DFT results

We ran LDA on rock-salt scandium monosulfide (No. 225) and found that its spin-fluctuation repulsion μ_s is 0.10.
We ran LDA on rhombohedral Zn8Al (No. 166) and found that its spin-fluctuation repulsion μ_s is 0.04.